calcium lanthanum cobalt germanide (CaLaCo4Ge4) in P4/mmm, tetragonal, (101) surface, 11.1 Å thick film by r²SCAN+rVV10 (remark: doubtful: it includes the strain energy of another functional's geometry) → surface energy 1.8 J/m2
intermetallic LaAg2Al2 (100) in P4/nmm, tetragonal, 8.8 Å thick film by DFT (PBEsol) → surface energy 1.2 J/m2
calcium nickel silicide (CaNi4Si6) in I-42m, tetragonal, (001) surface, 12.6 Å thick film by DFT (PBEsol) → surface energy 1.3 J/m2
stannite Cu2CdGeS4 (100), 10.9 Å thick film by SG4 (remark: doubtful: it includes the strain energy of another functional's geometry) → surface energy 0.8 J/m2
intermetallic Ru2Al3 (110) in I4/mmm, tetragonal, 4.3 Å thick film by DFT (r2SCAN) → surface energy 2.3 J/m2
intermetallic CrRu2 (10-10) in P63/mmc, hexagonal, 3.6 Å thick film by DFT (r2SCAN) (remark: doubtful: it includes the strain energy of another functional's geometry) → surface energy 2.9 J/m2
fluorite NpO2 (110), 5.6 Å thick film by DFT (r2SCAN) (remark: doubtful: it includes the strain energy of another functional's geometry) → surface energy 1.6 J/m2
Cu2ZnGeS2Se2 in Pmn21, (010) surface, 13.2 Å film by DFT (LDA) (remark: doubtful: it includes the strain energy of another functional's geometry) → surface energy 0.3 J/m2
intermetallic Ba3Pd3Cu (001) in C2/m, monoclinic, 14.9 Å thick film by SOGGA (remark: doubtful: it includes the strain energy of another functional's geometry) → surface energy 0.7 J/m2
ScZr5Zn4 in P4/mmm, (110) surface, 9.2 Å film by DFT (r2SCAN) → surface energy 1.6 J/m2
silver sulfide (Ag2S3) in Fdd2, orthorhombic, (100) surface, 12.0 Å thick film by WC (remark: doubtful: it includes the strain energy of another functional's geometry) → surface energy 0.5 J/m2
nickel antimonide (Ni8Sb) in I4/mmm, tetragonal, (001) surface, 5.4 Å thick film by DFT (PBEsol) → surface energy 2.2 J/m2